Computed values

Task: estimate the HSE06 result for Fe on B's site in free-standing monolayer h-BN (remark: such sites, shapes and spins missed their lab check).
Answer: nearest-neighbor Fe–N distance in charge state +1 1.73 Å, Q_B(Fe) at q = +1 1.40 e, total magnetic moment (spin only) in charge state 0 5 μ_B, nearest-neighbor Fe–N distance in charge state 0 1.83 Å, Q_B(Fe) at q = 0 1.53 e and total magnetic moment (spin only) in charge state -1 4 μ_B